DFT results

Within DFT-PBEsol, the neutral point defect V_{Sb} (next to 3 Al and 1 B) in AlBSb2 in R3m, no. 160 (28-atom host supercell, chemical potentials taken from the elemental phases) is found to have a defect formation energy of 0.93 eV.
Na2Ag2Sb4Se7S in Cm, no. 8 was studied in PET-OMat-S (machine-learned potential), where its highest zone-centre vibration of the computed cell equals 222.0 cm⁻¹ and its energy of mixing from Ag4Sb4Se7S and Na4Sb4Se7S in the R3m structure equals 8.428 meV/atom.
Within AM05, Zn2SSe in P3m1, no. 156 is found to have a calculated widest gap near the Fermi level of 1.696 eV and a calculated gap between filled and empty levels of 1.696 eV.
The neutral point defect V_{W} (next to 4 Mo and 4 W) in W3Mo2 in I4/mmm, no. 139 (25-site supercell, μ_W at the W-rich limit) was studied in DFT-PBEsol, where its defect formation energy equals 3.23 eV.
Within DFT (LDA), GaSn in I-4m2, no. 119 (remark: doubtful: it includes the strain energy of another functional's geometry) is found to have an energy of formation of 0.08 eV per atom.
Within r2SCAN+D3(BJ), SiS2 in P4_2/nmc, no. 137 is found to have a hole mass (harmonic mean over directions) of 0.974 m_e.
An isolated sheet of ScGe2SbS5 in P3m1, no. 156 (thickness 1 layer) was studied in DFT (LDA) (remark: doubtful), where its ionization potential equals 6.80 eV.
MgPbS2 in Pmmn, no. 59 was studied in PET-OMAD-S (machine-learned potential), where its volume equals 21.7 Å³ per atom.
Mg5CdPb6O12 in I4mm, no. 107 was studied in DFT-PBE, where its hole mass (harmonic mean over directions) equals 1.090 m_e.
Sc2In2AlN5 in Imm2 was studied in DFT-PBEsol, where its energy of formation equals -0.94 eV per atom.
Within HSE06@PBE, the (11-20) facet of MgGeN2 in P3m1, no. 156 (film thickness 8.0 Å) is found to have an electron affinity of 3.76 eV.
Within DFT-PBEsol, the (001) facet of VNbSe4 in P2_1/c, no. 14 (film thickness 8.6 Å) is found to have a net moment of 0.01 μB per atom.